First-principles data

Compound & System & Functional & Remark & Initial-state average ICOHP of the back bonds to Ru left unbroken, for surface Ru that gains 2 added H neighbors [eV] & Average back-bond ICOHP to Ru after surface modification (unbroken bonds, surface Ru with 2 added H) [eV] \\
\hline
H-covered Ru(10$\bar{1}$0) at a coverage of 26.2 H atoms/nm², starting from the clean surface & simulation cell with a 0.92 nm² cross-section parallel to the surface & r²SCAN+rVV10 & from a provisional projection; r2SCAN+rVV10's magnetism here may be an artefact & -1.56 & -1.48 \\